{"formula": "alpha-quartz SiO2", "sg": "P3221", "case": "As on Si's site next to C on O's site, charge 0, spin 1/2, about C1 symmetry, nucleus: O with 2 Si at 1.60 to 1.61 Å, 2.87 Å from the atom with the most spin", "xc": "DD-PBE0 on HSE06 geometries", "isotropic ¹⁷O hyperfine constant A_iso [MHz]": -4.52, "electron–nuclear dipolar coupling constant T for ¹⁷O (A∥ = A_iso + 2T) [MHz]": -3.15, "oxygen-17 quadrupole coupling constant (QCC) [MHz]": -4.90, "atomic spin population (Voronoi partitioning) [electrons]": 0.018}
{"formula": "AlH2F(ads) → AlH2(ads) + F(ads) on Al-terminated γ-TiAl(110)", "xc": "harmonic transition-state theory on r2SCAN+rVV10//rev-vdW-DF2", "remark": "the same calculation in rev-vdW-DF2 missed its lab check on barriers; a bond is so stretched that an adsorbate may be little more than its pieces; the slab's lower magnetic state isn't used", "log10(k_f/s⁻¹) at 200 °C": 6.1, "log10(k_f/s⁻¹) at 300 °C": 7.3, "log10(k_f/s⁻¹) at 400 °C": 8.2}
{"formula": "amorphous form of InGaZnO4", "case": "Zn atom (neighbours O at 1.99, 2.02 and 2.16 Å; H at 1.72 and 1.96 Å; nearest metal In at 2.87 Å; 1.72 Å from the defect) at an O vacancy holding two H (charge 0; as two H on metals; the missing O was bonded to 3 In and 1 Zn; nearest metals In at 1.8 Å, Zn at 2.0 Å, In at 2.2 Å, In at 2.6 Å and Ga at 3.5 Å)", "xc": "DFT (r2SCAN)", "remark": "such values missed their lab check; a learned potential made the glass; includes a lasting rearrangement of the glass", "C_Q (e²qQ/h) of ⁶⁷Zn [MHz]": 33.9, "asymmetry parameter η of the electric field gradient tensor": 0.55}
{"formula": "thermal atomic layer deposition of Mo on Mo(110) from Mo(C6H6)2 and CH3OH, with Mo(C6H6)2 dosed first", "case": "doses: 10 Pa for 2 s then 100 Pa for 10 s, with 5 s purges", "xc": "a mean-field microkinetic model on optB88-vdW//rev-vdW-DF2 (worse than guessing on published processes)", "remark": "this model missed its lab check; the model has no sink for the precursor's carbon, so any that stays limits growth; saturation is unsure, as dense layers rebuild the surface; unlimited, CVD-like growth from an endless supply of gas, with solid C favoured; may be a numerical spike", "net growth per cycle of molybdenum at a deposition temperature of 100 °C [atoms/nm²]": 460}
{"formula": "amorphous InGaZnO_x (In/Ga/Zn molar ratio 1/1/2)", "case": "O atom (bonded to 2 In, 1 Ga and 1 Zn; 2.99 Å from the defect) at an O vacancy (charge 0; the missing O was bonded to 1 In, 1 Ga and 2 Zn; nearest metals Zn at 1.8 Å, Ga at 2.1 Å, In at 2.5 Å, Zn at 2.6 Å and Zn at 2.9 Å)", "xc": "LAK on r2SCAN geometries", "remark": "such values missed their lab check; a learned potential made the glass", "¹⁷O quadrupole coupling C_Q (eQV_zz/h) [MHz]": -2.60}
{"formula": "Cu2O(100) with 5.6 bridging OH per nm² (a model of copper's native oxide)", "case": "reaction OH* + EtOH → OEt* + H2O (EtOH = ethanol), 1.43 nm² cell, gas at 10 Pa", "xc": "transition-state theory on HSE06-D3(BJ)//r2SCAN+rVV10", "remark": "r2SCAN+rVV10 missed its lab check on sticking probabilities; a lower path may exist", "Arrhenius activation energy of the reaction from the adsorbed state at 250 °C [eV]": 0.88, "log10(k/s⁻¹) from the adsorbed state at 250 °C": 3.6, "log10 of the backward rate constant (s⁻¹) at 250 °C": 5.1, "log10 of the reactive sticking probability at 250 °C": -6.8}
{"formula": "free-standing (110) slab of monoclinic (P21/c) ZrO2 with 8 cation layers", "case": "at +3% biaxial strain, bare", "xc": "r2SCAN+rVV10", "remark": "not checked against measurements", "normal stress along the film's 5.45 Å in-plane cell edge for bulk material under identical strain (compression negative) [GPa]": 7.76, "σ_yy of the identically strained bulk (in-plane y ⊥ 5.45 Å lattice vector, tensile > 0) [GPa]": 10.73, "absolute off-diagonal in-plane stress σ_xy of the equally strained bulk crystal (x ∥ 5.45 Å lattice vector) [GPa]": 0.25, "surface stress component parallel to the 5.45 Å lattice vector (positive = tensile) [N/m]": -1.10, "surface stress σ_s perpendicular to the 5.45 Å cell vector (negative if compressive) [N/m]": 1.00, "magnitude of the shear component of the surface stress along the 5.45 Å axis [N/m]": 0.19}
{"formula": "a-Si3N4 with 4.3 NH2/nm² and 4.3 NH/nm²", "case": "reaction RuO4 → RuO4* (in which the surface's Si-N bond parts) at a full inhibitor layer of butyltrihydroxysilane (bound by Si(nBu)(OH)3 + NH2* → SiC4H11O3* + NH3; 3.4 per nm²), less one molecule per cell,, 1.16 nm² cell", "xc": "HSE06-D3(BJ)//r2SCAN+rVV10", "remark": "not checked against measurements; a structure isn't fully relaxed; from a constrained structure, not a true saddle; its edge-sharing tetrahedra may be unusually reactive; one patch of a glass that a learned potential made; other bonds change too; the reference layer relaxed to a lower form; the slab has a lower form", "E_TS relative to the separated reactants [eV]": 2.47, "E_a from the adsorbed state [eV]": 3.28, "change in transition-state energy on inhibition, inhibited minus uninhibited, most favourable site on each surface [eV]": 1.91}
{"formula": "bare W(110)", "case": "MoCl5 adsorbed on a full inhibitor layer of hexafluoroacetylacetone (enol) (bound by Hhfac → C5HO2F6* + ½ H2; 2.0 per nm²), 1.48 nm² cell, gas at 10 Pa", "xc": "transition-state theory on rev-vdW-DF2//r2SCAN+rVV10", "remark": "not checked against measurements; with estimated vibrations", "lg θ_eq for molecular adsorption at 400 °C, with no reactions considered": 0.0}
{"formula": "F_O in amorphous Ga-Zn oxide (Ga:Zn = 2:1)", "case": "at an O site originally bonded to Ga at 1.83 Å, Ga at 1.94 Å, Zn at 2.09 Å", "xc": "DD-PBE0", "remark": "a learned potential made the glass; not checked against measurements; one site in one model", "energy of reaction of ½F2 with the oxygen vacancy of charge 0 to give a filled site of charge +1 (Fermi level at the bottom of the conduction band, negative if energetically favourable) [eV]": -3.56, "energy of reaction of ½F2 with the oxygen vacancy of charge +2 to give a filled site of charge +1 (Fermi level at the bottom of the conduction band, negative if energetically favourable) [eV]": -6.05}
{"formula": "wurtzite GaN", "case": "N_{i}–S_{N} center, charge 0, Cs symmetry, local vibrational mode: the 3rd highest of 4, an asymmetric Ga-S-Ga stretch, in a phonon gap", "xc": "DFT (r2SCAN)", "remark": "its lab check passed, but had no case like this", "harmonic isotope shift for ³²S → ³⁴S at the S atom of the defect [cm^-1]": -9.7}
{"formula": "one Li atom on free-standing graphene with a divacancy whose 4 rim atoms are replaced by N", "case": "where it lands", "xc": "r2SCAN+rVV10", "remark": "the spin state depends on the k-mesh", "Hirshfeld magnetic moment of Li [μ_B]": 0.01, "total magnetisation [μ_B]": 0.99}
{"formula": "unsupported (0001) slab of corundum-type α-Al2O3 (space group R-3c) containing 6 cation layers", "case": "indexed on a 4.8 × 4.8 × 13.0 Å cell, bare", "xc": "r2SCAN+rVV10", "remark": "not checked against measurements; the k-mesh can miss a band edge", "average ionization potential of the two surfaces [eV]": 6.65, "χ (mean of both faces) [eV]": 1.25, "computed E_g (counting any surface states) [eV]": 5.39}
{"formula": "dissociative electron capture by gaseous C2H3F to give C2H3 + F⁻", "case": "parent molecule: fluoroethylene", "xc": "CCSD(T)//ωB97X-D3(BJ)", "remark": "not checked against measurements", "minimum energy thermochemically required for the reaction at 0 K [eV]": 1.93}
{"formula": "Sn6 cluster on H-terminated Si(111) (one H per top Si atom)", "case": "lowest form found, unreacted with the surface", "xc": "DFT-PBEsol", "remark": "the same calculation in r2SCAN+rVV10 missed its lab check; the program warned about an electronic state; a cluster changed between flat and heaped in this method; the flat form isn't level", "binding energy per atom relative to free atoms (positive = bound) [eV]": 2.94}
{"formula": "isolated neutral F–Si atom pair", "case": "lowest electronic state found, relative to the separate atoms", "xc": "scalar-relativistic Hartree-Fock", "remark": "not checked against measurements", "interatomic potential at 0.1 Å [eV]": 9488.7, "interatomic potential at 0.125 Å [eV]": 6666.7, "interatomic potential at 0.15 Å [eV]": 4934.9, "interatomic potential at 0.2 Å [eV]": 2971.4, "interatomic potential at 0.25 Å [eV]": 1901.8, "interatomic potential at 0.3 Å [eV]": 1260.5}
{"formula": "the reaction CH2CHCH2* → CH2CHCH* + H* on Si-terminated MnP-type RhSi(011) (axes b < a < c)", "xc": "rev-vdW-DF2", "remark": "not checked against measurements", "reaction energy E_rxn, non-interacting separate adsorbates [eV]": 0.12}
{"formula": "amorphous HfO2 film surface with an areal OH density of 6.7/nm²", "case": "reaction O-H* + HfCp2Me2 → O-Hf(C5H5)Me2* + CpH (HfCp2Me2 = bis(cyclopentadienyl)dimethylhafnium) at a full inhibitor layer of bis(dimethylamino)dimethylsilane (bound by SiMe2(NMe2)2 + H* → SiC4H12N* + C2H7N; 1.7 per nm²), 1.19 nm² cell, gas at 10 Pa", "xc": "transition-state theory on optB88-vdW//r2SCAN+rVV10", "remark": "not checked against measurements; an upper limit; from a constrained structure, not a true saddle; includes a rearrangement of the surface; one patch of a glass that a learned potential made; the final products' energy is unknown; the true top may be higher; with estimated vibrations", "log10 of the net turnover frequency in s⁻¹ at 150 °C, neglecting competing reactions": -24.2, "log10 of the net turnover frequency in s⁻¹ at 250 °C, neglecting competing reactions": -20.1, "log10 of the net turnover frequency in s⁻¹ at 350 °C, neglecting competing reactions": -17.3}
{"formula": "sinoite (Si2N2O)", "case": "Al_{Si}, charge +1, spin 1, about C1 symmetry, nucleus: Al with 1 O at 1.67 Å and 3 N at 1.79 to 1.90 Å, part of the defect, 1.88 Å from the atom with the most spin", "xc": "r2SCAN on HSE06 geometries", "atomic spin population (Voronoi partitioning) [electrons]": -0.011}
{"formula": "isolated neutral Ni–Hf atom pair", "case": "lowest electronic state found, classical scattering by the repulsive part of the potential, by centre-of-mass energy", "xc": "scalar-relativistic PBE0", "remark": "not checked against measurements", "MTCS at 100 eV [Å²]": 3.93, "MTCS at 300 eV [Å²]": 2.60, "MTCS at 1000 eV [Å²]": 1.54, "MTCS at 3000 eV [Å²]": 0.866}
{"formula": "H2S adsorbed on the hydroxylated (10-10) surface of wurtzite ZnO carrying 3.0 terminal OH, 3.0 bridging OH and 3.0 H2O per nm²", "case": "coverage 0.75 per nm², intact", "xc": "RPA+rSE@PBEsol//r2SCAN+rVV10", "remark": "not checked against measurements; at best metastable, as a reacted form is lower in r2SCAN+rVV10", "adsorption energy (negative if bound) [eV]": -0.35}
{"formula": "thermal ALD of Ni2Si on Ni-terminated δ-Ni2Si(100) (axes b < a < c) from Ni(iPr-amd)2, then SiH2I2", "case": "doses: 10 Pa for 2 s then 100 Pa for 10 s, with 5 s purges, iPr-amd: N,N'-diisopropylacetamidinate", "xc": "a mean-field microkinetic model on optB88-vdW//rev-vdW-DF2 (worse than guessing on published processes)", "remark": "this model missed its lab check; growth from the precursor alone may be false; the model has no sink for the precursor's carbon, so any that stays limits growth; some by-products' volatility is assumed; saturation is unsure, as dense layers rebuild the surface; unlimited, CVD-like growth from an endless supply of gas, off the film's composition, with solid C favoured; the amount may depend on the film's assumed reach; the precursor alone deposits more if its residues can form a compound; the cycles swing, perhaps falsely, and their mean is taken", "net growth per cycle of nickel at a deposition temperature of 300 °C [atoms/nm²]": 170, "net growth per cycle of silicon at a deposition temperature of 300 °C [atoms/nm²]": 340}
{"formula": "(112) slab of tetragonal MoSi2 with one Sb atom substituted at the Mo site 3.1 Å below its Si-terminated surface", "xc": "RPBE on rescaled rev-vdW-DF2 geometries", "remark": "the same calculation in rev-vdW-DF2 missed its lab check on pure metals; metastable, as a structure with a displaced host atom lies lower", "ΔE for host + SbH3(g) → host with Sb in place of one Mo + 3/2 H2(g) + Mo(s) [eV]": 3.54, "impurity segregation energy, E(this site) − E(same site type 5.0 Å deep) [eV]": -1.00}
{"formula": "amorphous AlN network", "case": "reaction Al-N + HF → Al-F + H-N of one molecule with one Al-N bond, at one 1.9 Å bond picked as typical, with the attacked Al bonded to 4 N, and the leaving N to 4 Al at angles of 112°, 116° and 121° to the bond", "xc": "PBE0-D3(BJ) on r2SCAN+rVV10 geometries", "remark": "the same calculation in r2SCAN+rVV10 missed its lab check on reaction energies; a learned potential made the glass; other bonds change too; the search is unsure in glasses with a metal; the molecule falls apart with no barrier; the attacked bond doesn't fully break", "E(product) − E(empty glass) − E(free molecule) [eV]": 0.31}